First-principles data

Calculations on the barium hafnium tantalum oxide Ba3HfTa4O15 [No. 7] with TASK yield a computed difference between the minimum direct gap and the fundamental gap with the TASK functional of 0.31 eV.

Calculations on chalcopyrite CuBS2 with r2SCAN, from the elastic constants yield a v_L (polycrystal) of 7.26 km/s, a S-wave velocity V_S of the polycrystalline aggregate of 4.12 km/s and a Θ_D (elastic) of 560 K.

With strained cells' stresses (r2SCAN+rVV10), we obtain for ZnGaPS [No. 160] an input longitudinal modulus for the AMSET calculation of 147 GPa.

With DFT (r2SCAN), we obtain for AcCuOS [No. 129] a shear modulus of 40 GPa and a modulus of elasticity of 103 GPa.